Within r2SCAN meta-GGA, TiCoCu2 (Fmmm) is found to have a θD from elastic constants of 422.5 K.
Within HSE06+D3(BJ), BrI (Cmcm, no. 63) is found to have a computed band gap Eg of 1.91 eV.
LaFe2PN (Cmcm) was studied in SevenNet-l3i5 (machine-learned potential), where its ΔEf equals -0.87 eV/atom.
Within HSE06 hybrid DFT, a neutral W-on-Te antisite (site 1 of 2) in NbW2S4Te2 (P1) (36-atom cell) is found to have an average DOS within approximately ±0.4 eV of the Fermi level of 0.204 states/eV per atom.